When MgPd$_5$Al$_2$ in Pbam is calculated with DFT (r2SCAN), the colour CIELAB (L*) is 84, the colour CIELAB (a*) is 0.00, the colour CIELAB (b*) is 8 and the colour CIELAB (C*) is 8. We ran DFT (r2SCAN) on Mg$_2$CuAl in P4mm and found that its colour CIELAB (L*) is 92, its colour CIELAB (a*) is 1, its colour CIELAB (b*) is 0.00 and its colour CIELAB (C*) is 1. When ScZrNiCu in F$\bar{4}$3m is calculated with DFT (r2SCAN), the colour CIELAB (L*) is 71, the colour CIELAB (a*) is -7, the colour CIELAB (b*) is 3 and the colour CIELAB (C*) is 7. When NaPd$_5$As$_2$ in Immm is calculated with DFT (r2SCAN), the colour CIELAB (L*) is 77, the colour CIELAB (a*) is 1, the colour CIELAB (b*) is 4 and the colour CIELAB (C*) is 4. When Y$_2$AgAl in P4/mmm is calculated with DFT (r2SCAN), the colour CIELAB (L*) is 80, the colour CIELAB (a*) is -1, the colour CIELAB (b*) is 9 and the colour CIELAB (C*) is 9. When Sc$_2$MgPd$_9$ in P4/mmm is calculated with DFT (r2SCAN), the colour CIELAB (L*) is 81, the colour CIELAB (a*) is -6, the colour CIELAB (b*) is -9 and the colour CIELAB (C*) is 11. We ran DFT (r2SCAN) on La$_3$Ni$_7$B$_2$ in R$\bar{3}$m and found that its colour CIELAB (L*) is 79, its colour CIELAB (a*) is -1, its colour CIELAB (b*) is -2 and its colour CIELAB (C*) is 2. We ran DFT (r2SCAN) on SrCaGaSn in Amm2 and found that its colour CIELAB (L*) is 73, its colour CIELAB (a*) is 2, its colour CIELAB (b*) is -2 and its colour CIELAB (C*) is 3. When HfRuIn5 in P4/mmm is calculated with DFT (r2SCAN), the colour CIELAB (L*) is 74, the colour CIELAB (a*) is 2, the colour CIELAB (b*) is -4 and the colour CIELAB (C*) is 4. We ran DFT (r2SCAN) on AgPt2Te3 in P-3m1 and found that its colour CIELAB (L*) is 79, its colour CIELAB (a*) is -2, its colour CIELAB (b*) is 1 and its colour CIELAB (C*) is 3. We ran DFT (r2SCAN) on PuCoBC in P4/nmm and found that its colour CIELAB (L*) is 77, its colour CIELAB (a*) is 0.00, its colour CIELAB (b*) is 6 and its colour CIELAB (C*) is 6. When TaFe$_2$Ru in F$\bar{4}$3m is calculated with DFT (r2SCAN), the colour CIELAB (L*) is 79, the colour CIELAB (a*) is 3, the colour CIELAB (b*) is -3 and the colour CIELAB (C*) is 5. When CaNiAgGe in P4/nmm is calculated with DFT (r2SCAN), the colour CIELAB (L*) is 79, the colour CIELAB (a*) is 1, the colour CIELAB (b*) is 9 and the colour CIELAB (C*) is 9. When CaCu$_5$ in P6/mmm is calculated with DFT (r2SCAN), the colour CIELAB (L*) is 84, the colour CIELAB (a*) is -1, the colour CIELAB (b*) is 6 and the colour CIELAB (C*) is 6. When SrYSb in I4/mmm is calculated with r2SCAN+rVV10, the colour CIELAB (L*) is 63, the colour CIELAB (a*) is -6, the colour CIELAB (b*) is -9 and the colour CIELAB (C*) is 11. We ran DFT (r2SCAN) on Ag2Ga4Al3 in P-1 and found that its colour CIELAB (L*) is 92, its colour CIELAB (a*) is 0.00, its colour CIELAB (b*) is -2 and its colour CIELAB (C*) is 2.